Computed values

Within PBEsol, Ba4TeS3 (Pm-3m) is found to have an atomic volume of 34.5 Å^3/atom.

CuSi2P3 (Cm) was studied in PET-MAD-S 1.6 (machine-learned potential), where its atomic volume equals 17.8 Å^3/atom.

AlSnY₂C (P4/mmm, tetragonal) was studied in PBEsol, where its atomic volume equals 19.7 Å^3/atom.

Within PET-OMAD-S (machine-learned potential), SrGeSe₂ (Cm, monoclinic) is found to have an atomic volume of 27.1 Å^3/atom.